- SiMe3(OH) adsorbed on Ru(0001), with a quarter layer of O in hcp hollows (2×2), molecularly adsorbed at 0.99 per nm²: vdW-DF2 shortest adsorbate–surface O–Ru distance 2.35 Å